Calculated properties

Q: What does r²SCAN give for Sr2TeBr2 (space group P-3m1, no. 164)?
A: The mean atomic volume is 37.1 Å3/atom.

Task: estimate the r²SCAN result for TiFeH3 (space group P4mm, no. 99).
Answer: mean atomic volume 7.0 Å3/atom

Q: What does r2SCAN+rVV10 give for Te15Br2Cl2 (space group P1, no. 1)?
A: The mean atomic volume is 35.0 Å3/atom.

Task: estimate the r2SCAN+rVV10 result for RbNaLu2O4 (space group R-3m).
Answer: mean atomic volume 14.5 Å3/atom

Q: What does GGA-PBE give for NiPdO2 (space group R-3m)?
A: The mean atomic volume is 11.0 Å3/atom.

Q: What does r²SCAN give for ThRhSi (space group I41md)?
A: The mean atomic volume is 20.9 Å3/atom.

Task: estimate the r2SCANh result for Li2ZnBe2Se4 (space group P-4m2, no. 115).
Answer: mean atomic volume 18.3 Å3/atom

Task: estimate the r²SCAN result for Cu3ScS3 (space group P-31c, no. 163).
Answer: mean atomic volume 16.2 Å3/atom

Task: estimate the r²SCAN result for LaNi2Pt3 (space group P6/mmm).
Answer: mean atomic volume 16.8 Å3/atom

Task: estimate the r2SCAN+rVV10 result for Rb5OI2Br (space group P4/mmm, no. 123).
Answer: mean atomic volume 40.1 Å3/atom

Q: What does r2SCAN+rVV10 give for disilyl telluride (Si2H6Te) (space group Fmm2, no. 42)?
A: The mean atomic volume is 15.8 Å3/atom.

Task: estimate the HSE06 result for RbLiAg3Cl5 (space group P1, no. 1).
Answer: mean atomic volume 26.3 Å3/atom